MACE-MPA-0 (machine-learned potential) gives Cs2PbZn2S4 [C2/m] a modulus of rigidity (Hill average) of 14.10 GPa, a Hill-averaged Young's modulus of 35.72 GPa, an isotropic Poisson ratio (VRH) of 0.267, an isotropic aggregate V_P of 3.091 km s⁻¹, an aggregate shear-wave velocity V_S of 1.742 km s⁻¹ and a Debye characteristic temperature from elastic data of 187.6 K. PET-OMat-S (machine-learned potential) predicts that Cu3AgTiTe4 [I222] has a modulus of rigidity (Hill average) of 21.46 GPa, a Hill-averaged Young's modulus of 55.71 GPa, a highest Γ-point phonon frequency of the simulation cell of 250.3 1/cm, a mixing enthalpy with respect to I-42m Cu4TiTe4 and I-42m Ag4TiTe4 of 9.044 meV per atom, an isotropic Poisson ratio (VRH) of 0.298 and an isotropic aggregate V_P of 3.457 km s⁻¹. SevenNet-0+D3(BJ) (machine-learned potential) gives MgZnGeO4 [Cm] a modulus of rigidity (Hill average) of 27.36 GPa, a Hill-averaged Young's modulus of 74.99 GPa, a highest Γ-point phonon frequency of the simulation cell of 934.2 1/cm, an isotropic Poisson ratio (VRH) of 0.371, an isotropic aggregate V_P of 5.461 km s⁻¹ and an aggregate shear-wave velocity V_S of 2.476 km s⁻¹. MACE-MPA-0 (machine-learned potential) predicts that Mg2SnGeN4 [Pc] has a modulus of rigidity (Hill average) of 62.88 GPa, a Hill-averaged Young's modulus of 162.4 GPa and an isotropic Poisson ratio (VRH) of 0.291. r²SCAN gives Ti2WSi2 [P4/mbm] (remark: doubtful: the k-mesh, or the interpolation on it, may be too coarse) a modulus of rigidity (Hill average) of 127.7 GPa, a Hill-averaged Young's modulus of 313.4 GPa, an elastic stiffness c11 of 387.0 GPa and an elastic stiffness c12 of 143.9 GPa. PET-MAD-S 1.6 (machine-learned potential) predicts that Ga2Mg3Bi3 [Fmmm] has a modulus of rigidity (Hill average) of 13.71 GPa, a Hill-averaged Young's modulus of 37.11 GPa, a highest Γ-point phonon frequency of the simulation cell of 198.1 1/cm, an isotropic Poisson ratio (VRH) of 0.354, an isotropic aggregate V_P of 2.929 km s⁻¹ and an aggregate shear-wave velocity V_S of 1.393 km s⁻¹. MACE-MPA-0 (machine-learned potential) gives SnSi3Se8 [C2] a modulus of rigidity (Hill average) of 12.00 GPa, a Hill-averaged Young's modulus of 29.83 GPa, a highest Γ-point phonon frequency of the simulation cell of 392.3 1/cm, an isotropic Poisson ratio (VRH) of 0.243, an isotropic aggregate V_P of 2.977 km s⁻¹ and an aggregate shear-wave velocity V_S of 1.734 km s⁻¹. r²SCAN gives Si3Ge2C [Cmc2_1] a modulus of rigidity (Hill average) of 88.73 GPa, a Hill-averaged Young's modulus of 212.4 GPa, a mixing enthalpy with respect to P63mc SiC and P63mc SiGe of 175.1 meV per atom, an isotropic Poisson ratio (VRH) of 0.197, a Vickers hardness (empirical model) of 13.40 GPa and an isotropic aggregate V_P of 7.677 km s⁻¹.